CrIr3 in Pm-3m, no. 221, [110], [001] shear strain component = +0.75%; OFR2; density of states within about 0.2 eV of the Fermi level: 0.705 states/eV per atom; mean Fermi velocity: 5.810 10⁵ m/s; spin polarisation near the Fermi level: 40.42 %; largest spin moment on one atom: 1.923 μB; energy relative to the unstrained cell: 0.677 meV/atom; shear stress: 2.094 GPa
Ni8CuAg in P4/m, no. 83, at the lattice parameters of Pt8CuAg; r2SCAN; mean distance to the nearest neighbour: 2.553 Å; mean distance from the Ni site to its 12 nearest neighbours: 2.772 Å